Computed values

Calculations on BaO3Si in No. 19 ((100)-plane biaxial strain: -1.2%) with r²SCAN yield a me* of 0.43 mₑ.